First-principles data

H-terminated Si(110) (one H per surface Si atom), etch step (*Si)Si(OH)3 + H2O(g) → *SiH + Si(OH)4(g) (H2O breaking the last Si-Si back bond; once the site has reacted with 2 H2O), computational cell spanning 1.25 nm² in the surface plane / r2SCAN+rVV10 (remark: may include the relief of strain in an etched pit) / newly formed Si–H bond distance in the product state 1.49 Å